DFT results

| formula | space group | case | method | result |
|---|---|---|---|---|
| Ba8V7O22 | C2/m | - | r2SCAN+U | bulk modulus B 96 GPa |
| Zr2Zn | I4/mmm | (001) surface | r2SCAN | surface energy per unit area 1.6 J m-2 |
| Mn3Ir5 | Cmmm, orthorhombic | (221) facet | r2SCAN | surface energy per unit area 2.3 J m-2 |
| Lu6Ge4O17 | P2/c | - | r2SCAN | ρ 7.31 g cm⁻³; energy relative to competing phases 14 meV/atom; E_coh per atom 6.34 eV atom⁻¹ |
| BiZnO2Cl | P2_1/m, monoclinic | - | r2SCAN | ρ 6.09 g cm⁻³; energy relative to competing phases 56 meV/atom; E_coh per atom 3.59 eV atom⁻¹ |
| CaLaFeSnO6 | Pc, monoclinic | - | r2SCAN+rVV10 | ΔH_f -2.7 eV atom⁻¹ |
| Er4AgAl12 | Im-3m, cubic | (211) facet | r2SCAN | surface energy per unit area 1.4 J m-2 |
| Mn3Co8Si5 | Pm-3m, cubic | j: 0.3, double counting: fixed, bands: pbesol, kelvin: 600 | PBEsol+DMFT at 600 K with J = 0.3 eV and a fixed double counting | share of the density of states projected onto magnetic ions at the poorer gap edge in dynamical mean-field theory (0 if there is no gap or a wide band sets it) 0.00 % |